First-principles data

## an O vacancy with added F near the interface of amorphous Hf0.5Zr0.5O2 on amorphous SiO2, 1.2 Å into the amorphous Hf0.5Zr0.5O2 from interface 1
HSE results
remark: one site in one model; not checked against measurements
dissociation energy for release of a free F atom, defect charge q = +1 in both initial and final states: 6.75 eV
binding energy with respect to atomic F (positive = exothermic binding) at E_F = E_C of amorphous Hf0.5Zr0.5O2: 5.20 eV

## an N dangling bond (backed by three Ga) with added F near the interface of HfO2 on GaN(0001), 1.2 Å into the GaN from interface 2, the N face, (000-1), of GaN against HfO2
HISS results
remark: one site in one model; the site was built around H, so may be tight; a lower structure may be missing; the passivant doesn't stay bonded at the defect; the defect moves or rebonds away from this site; not checked against measurements
dissociation energy for release of a free F atom, defect charge q = -1 in both initial and final states: 2.99 eV

## V_O–F complex near the m-HfO2(001)/a-SiO2 interface, 5.9 Å into the monoclinic HfO2 from interface 1
HSE results
remark: one site in one model; not checked against measurements
dissociation energy for release of a free F atom, defect charge q = +1 in both initial and final states: 6.98 eV
dissociation energy for release of a free F atom, defect charge q = 0 in both initial and final states: 5.58 eV
dissociation energy for release of a free F atom, defect charge q = -1 in both initial and final states: 5.45 eV
binding energy (positive if bound) relative to a free F atom (Fermi level at the VBM of monoclinic HfO2): 3.41 eV
binding energy (positive if bound) relative to a free F atom (Fermi level at mid-gap of monoclinic HfO2): 6.25 eV
binding energy (positive if bound) relative to a free F atom (Fermi level at the CBM of monoclinic HfO2): 5.33 eV